SrSn5Te6 in C2/m was studied in DFT-r2SCAN, where its E_form equals -0.53 eV atom⁻¹. CsK2OCl in P4/mbm was studied in DFT-PBEsol, where its E_form equals -1.41 eV atom⁻¹. Sc4ZrN4 in I4/m was studied in PET-MAD-S 1.6 (machine-learned potential), where its E_form equals -1.96 eV atom⁻¹. Within DFT-r2SCAN, BaCaZnNSb in P21/m is found to have an E_form of -0.94 eV atom⁻¹. Within DFT-HSE06, Mg4Pt2PdAu in R-3m (remark: doubtful: it includes the strain energy of another functional's geometry) is found to have an E_form of -0.83 eV atom⁻¹. Within SOGGA, MgBe2P2 in P-3m1 is found to have an E_form of -0.45 eV atom⁻¹. Within DFT-r2SCAN, Hg2Mg3ZnSSe5 in Cm is found to have an E_form of -0.95 eV atom⁻¹. SnPt2Se6 in P-31m was studied in DFT (LDA) (remark: doubtful: it includes the strain energy of another functional's geometry), where its E_form equals -0.38 eV atom⁻¹. Au3Ag2In3 in P63/mcm was studied in PET-MAD-S 1.6 (machine-learned potential), where its E_form equals -0.17 eV atom⁻¹. MgHgBeS3 in P3m1 was studied in r²SCAN+rVV10 (remark: doubtful: it includes the strain energy of another functional's geometry), where its E_form equals -0.94 eV atom⁻¹. Within MACE-MPA-0 (machine-learned potential), NiCuAl2 in R3m is found to have an E_form of -0.11 eV atom⁻¹. Cr5NiS8 in P-1 was studied in vdW-DF-cx (remark: not the ground state; doubtful: it includes the strain energy of another functional's geometry), where its E_form equals -0.77 eV atom⁻¹. Sn2TiO4 in P42/mbc was studied in DFT-HSE06 (remark: doubtful: it includes the strain energy of another functional's geometry), where its E_form equals -2.11 eV atom⁻¹. Ir4Co6NiPtAl4 in Fmmm was studied in MACE-MPA-0 (machine-learned potential), where its E_form equals -0.32 eV atom⁻¹. Sc3HfSn2C2 in P3m1 was studied in DFT-PBEsol, where its E_form equals -0.80 eV atom⁻¹. Mo7WN8 in C2/m was studied in DFT-r2SCAN, where its E_form equals -0.46 eV atom⁻¹.